AlCl3(ads) on bare β-phase Si3N4(0001), molecularly adsorbed at 0.67 per nm² by rev-vdW-DF2//r2SCAN+rVV10 (remark: not checked against measurements; the surface is metastable, as it has a lower form; at best metastable, as a reacted form is lower in r2SCAN+rVV10) → adsorption energy using one-half the total energy of free Al2Cl6 as the zero -3.20 eV
InGaZnO4 in the amorphous phase, Ga atom (neighbours O at 1.86, 1.87, 1.89, 1.92 and 2.13 Å; nearest metal Ga at 2.88 Å; 2.5 Å from the defect) at interstitial H (charge +1; as a hydroxyl; nearest metals Ga at 2.5 Å, In at 2.6 Å, In at 2.7 Å, In at 2.9 Å and Ga at 2.9 Å) by LAK ΔSCF on r2SCAN geometries (remark: not checked against measurements; a learned potential made the glass; includes a lasting rearrangement of the glass; without the cell's charged background, about 0.2 eV higher per unit of positive charge) → XPS chemical shift ΔE_b of the Ga 2p level relative to its mean in the defect-free film 0.11 eV